{"compound": "SnF4 surface with (001) orientation", "system": "reaction Sn* + en(g) → Sn(en)* (en = ethylenediamine) at a top Sn atom (originally bonded to 6 F), 1.65 nm² cell", "method": "r²SCAN+rVV10", "remark": "not checked against measurements", "energy of reaction for ligand uptake [eV]": -2.69}
{"compound": "amorphous SiO2 with 1.4 free OH per nm²", "system": "reaction Si(tfac)2* + Htfac(g) → Si(tfac)3* + H* (on O) (tfac = trifluoroacetylacetonate) at a top Si atom (originally bonded to 4 O), 1.45 nm² cell", "method": "HSE06-D3(BJ)//r²SCAN+rVV10", "remark": "not checked against measurements; a state may be metastable; another Si also takes a fifth neighbour, which the equation doesn't show; crowded by its periodic images; one patch of a glass that a learned potential made; the site is in a strained three-membered ring; the surface is metastable, as it has a lower form", "energy of reaction for ligand uptake [eV]": -0.60}
{"compound": "α-PdCl2(110)", "system": "reaction Pd* + Cl* + H2O(g) → Pd(OH)* + HCl(g) at a top Pd atom (originally bonded to 4 Cl), 1.55 nm² cell", "method": "HSE06-D3(BJ)//r²SCAN+rVV10", "remark": "not checked against measurements", "energy of reaction for ligand uptake [eV]": 0.94}
{"compound": "β-ZrF4(100) plus one ZrF4 formula unit", "system": "reaction Zr(tfac)* + F* + Htfac(g) → Zr(tfac)2* + HF(g) (tfac = trifluoroacetylacetonate) at the added Zr atom (originally bonded to 6 F), 1.54 nm² cell", "method": "rev-vdW-DF2//r²SCAN+rVV10", "remark": "not checked against measurements", "energy of reaction for ligand uptake [eV]": -0.32}
{"compound": "fluorinated monoclinic HfO2(-111), with 18.3 F per nm²", "system": "reaction Hf(OiPr)2* + F* + iPrOH(g) → Hf(OiPr)3* + HF(g) at a top Hf atom (originally bonded to 6 F; already out on the surface, 6.3 Å from its lattice site), in a rebuilt form of the surface, 1.31 nm² cell", "method": "RPBE//r²SCAN+rVV10", "remark": "not checked against measurements; includes a rearrangement of the surface; the surface has many rebuilt forms, and lower ones may exist; the surface is metastable, as it has a lower form", "energy of reaction for ligand uptake [eV]": 0.59}
{"compound": "CdF2 surface with (111) orientation", "system": "reaction Cd* + F* + Zn(C2H5)2(g) → Cd(C2H5)* + ZnF(C2H5)(g) at a top Cd atom (originally bonded to 7 F), 1.50 nm² cell", "method": "rev-vdW-DF2//r²SCAN+rVV10", "remark": "not checked against measurements; a state may be metastable", "energy of reaction for ligand uptake [eV]": 0.63}
{"compound": "InF3 surface with (01-12) orientation", "system": "reaction In(PEt3)* + PEt3(g) → In(PEt3)2* at a top In atom (originally bonded to 6 F), 1.17 nm² cell", "method": "ωB97M-V//r²SCAN+rVV10", "remark": "not checked against measurements; a state may be metastable; crowded by its periodic images", "energy of reaction for ligand uptake [eV]": -0.21}
{"compound": "SrF2 surface with (111) orientation", "system": "reaction Sr(acnac)* + F* + Hacnac(g) → Sr(acnac)2* + HF(g) (acnac = 4-iminopent-2-en-2-olate) at a top Sr atom (originally bonded to 7 F), 1.29 nm² cell", "method": "rev-vdW-DF2//r²SCAN+rVV10", "remark": "not checked against measurements", "energy of reaction for ligand uptake [eV]": 0.92}
{"compound": "CoCl2(10-14) with one added CoCl2 unit", "system": "reaction Co(NMe2)* + Cl* + HNMe2(g) → Co(NMe2)2* + HCl(g) at the added Co atom (originally bonded to 4 Cl), 1.49 nm² cell", "method": "HSE06-D3(BJ)//r²SCAN+rVV10", "remark": "not checked against measurements", "energy of reaction for ligand uptake [eV]": 0.60}
{"compound": "amorphous GaF3", "system": "reaction Ga* + NH3(g) → Ga(NH3)* at a top Ga atom (originally bonded to 5 F), 1.39 nm² cell", "method": "r²SCAN+rVV10", "remark": "not checked against measurements; one site of one small amorphous model", "energy of reaction for ligand uptake [eV]": -1.70}
{"compound": "HfF4(100) with one added HfF4 unit", "system": "reaction Hf(CO)* + CO(g) → Hf(CO)2* at the added Hf atom (originally bonded to 6 F), 1.52 nm² cell", "method": "ωB97M-V//r²SCAN+rVV10", "remark": "not checked against measurements", "energy of reaction for ligand uptake [eV]": -0.39}
{"compound": "bare beta-Ga2O3(010)", "system": "reaction Ga(SCH3)* + CH3SH(g) → Ga(SCH3)2* + H* (on O) at a top Ga atom (originally bonded to 3 O), 1.37 nm² cell", "method": "HSE06-D3(BJ)//r²SCAN+rVV10", "remark": "not checked against measurements; a state may be metastable; the surface is metastable, as it has a lower form", "energy of reaction for ligand uptake [eV]": -2.85}